Q: What does B3LYP-D4/C-PCM with 12 explicit outer waters give for the neutral complex [Sc(C2O4)(OH)(H2O)4] in water (pentagonal bipyramidal, singlet, ligand bound by 2 carboxyl O; ligand, in any protonation state: oxalate)?
A: The mean bond length from Sc to the ligand's carboxyl O is 2.175 Å, the mean bond length from Sc to hydroxide is 2.000 Å, the mean bond length from Sc to water is 2.257 Å, the number of hydrogen bonds donated to the outer waters is 6 and the number of hydrogen bonds accepted from the outer waters is 6.